{"formula": "the gas-phase dissociation SnBr2 → SnBr + Br", "xc": "CCSD(T)//ωB97X-D3(BJ)", "remark": "not checked against measurements", "D_0 [eV]": 3.29}
{"formula": "beta-Ga2O3", "sg": "C2/m, #12", "case": "substitutional mercury on the gallium site (Hg_Ga), at the Ga site with 6 O neighbors (average distance 2.00 Å), spin moment 2 μB in the +1 charge state and 1 μB in the 0 charge state", "xc": "DD-r2SCAN", "remark": "the host also self-traps holes; such values missed their lab check", "emission FWHM at 0 K for hole capture in charge state 0 [eV]": 0.47}
{"formula": "junction with 4 atomic layers of NaCl-type ZrN(001) sandwiched between bcc Mo(110) electrodes", "case": "bottom/middle/top, surface cell ratio 6:4:6, ε_max = 2%, in-plane rotation of close-packed rows between adjacent crystals 11° (lower interface), 11° (upper interface)", "xc": "r2SCAN", "remark": "this method missed its lab check; an idealized interface", "work of adhesion between the ZrN and the upper Mo [J/m²]": 2.39}
{"formula": "SiO2 on polar 4H-SiC surfaces", "case": "O atom (bonded to 1 C at 1.45 Å and 1 Si at 1.68 Å with an angle of 120°; 4.1 Å from the defect's centre; 0.5 Å into the amorphous SiO2 from the interface at the C face (000-1) of 4H-SiC) at an O vacancy (charge -1; spin moment 1 μB; 1.7 Å into the amorphous SiO2 from the interface at the C face (000-1) of 4H-SiC) in a stack", "xc": "PBEsol ΔSCF on HSE06 geometries", "remark": "atoms' shifts narrowly missed their lab check; one small model of the interface; the mean of any spin-split line", "EB − ⟨EB⟩ for O 1s (average taken inside the amorphous SiO2 without the defect) [eV]": -0.78}
{"formula": "amorphous SiO2 with 4.1 OH per nm²", "case": "reaction O-H* + Mo(C6H6)2 → O-Mo(C6H6)(C6H6·H)*, 1.45 nm² cell, gas at 10 Pa", "xc": "transition-state theory on HSE06-D3(BJ)//r2SCAN+rVV10", "remark": "r2SCAN+rVV10 missed its lab check on sticking probabilities; a lower path may exist; one patch of a glass that a learned potential made; the slab has a lower form", "Arrhenius activation energy at 250 °C, relative to the adsorbed state [eV]": 1.13, "log10 of the forward rate constant from the adsorbed state (s⁻¹) at 250 °C": 1.4, "log10 of the rate constant of the reverse reaction in s⁻¹ at 250 °C": 4.6}
{"formula": "gas-phase reaction Ga(iPrCp)3 → Ga(iPrCp)2 + iPrCp", "xc": "a collision-limit estimate on PBE0-D3(BJ)", "remark": "not checked against measurements; a species has a lower, rearranged form", "log10 of an upper bound on the high-pressure rate constant in s⁻¹ at 200 °C": -5.3, "log10 of an upper bound on the high-pressure rate constant in s⁻¹ at 300 °C": -0.4, "log10 of an upper bound on the high-pressure rate constant in s⁻¹ at 400 °C": 3.0}
{"formula": "Mn + La system (two neutral atoms in free space)", "case": "energetically lowest electronic state obtained", "xc": "scalar-relativistic r2SCAN", "highest occupied molecular orbital energy at a separation of 1.3 Å [eV]": -2.96, "highest occupied molecular orbital energy at a separation of 1.4 Å [eV]": -2.47, "highest occupied molecular orbital energy at a separation of 1.5 Å [eV]": -2.15, "highest occupied molecular orbital energy at a separation of 1.6 Å [eV]": -2.80, "highest occupied molecular orbital energy at a separation of 1.8 Å [eV]": -2.97, "highest occupied molecular orbital energy at a separation of 2 Å [eV]": -3.14}
{"formula": "amorphous In-Ga-Zn-O (In:Ga:Zn = 5:1:6)", "case": "In atom (neighbours O at 2.05, 2.11, 2.13 and 2.19 Å; nearest metal Zn at 2.73 Å; 2.05 Å from the defect) at an O vacancy (charge +1; the missing O was bonded to 2 In and 2 Zn; nearest metals Zn at 2.0 Å, In at 2.0 Å, In at 2.1 Å, Zn at 2.2 Å and Zn at 3.1 Å)", "xc": "LAK on r2SCAN geometries", "remark": "a learned potential made the glass; it may ionize in a larger cell; this form is never the stable one in HSE06", "s-like net spin within the atom's PAW radius [electrons]": 0.044, "on-site p spin magnetisation within the PAW radius [electrons]": 0.044, "d component of the site-projected spin magnetisation (PAW sphere) [electrons]": 0.010}